DFT-LDA predicts that rock salt BaSe [#225] (+0.5% biaxial strain in the (001) plane) has a calculated lowest direct bandgap of 1.958 eV. In the lab, unstrained BaSe (NaCl type, Fm-3m) shows a smallest direct gap of 3.66 eV (single crystal, 2 K, direct gap at X point).